* Sn2SiS3Se3 (P3m1): r²SCAN+D3(BJ) m_e* 0.49 m0